First-principles data

Crystal & Space group & System & Functional & Calculated largest gap near E$_F$ [eV] & Calculated HOMO-LUMO gap [eV] \\
\hline
orthorhombic BaYAgSSe$_2$ & Cmcm, orthorhombic & - & r2SCAN+rVV10 & 1.691 & 1.691 \\
monoclinic Sb2OSSe & C2/m, no. 12 & neutral selenium on the antimony site (3-fold site), cell size N_atoms = 30 & r2SCAN+D3(BJ) & 0.755 & 0.000 \\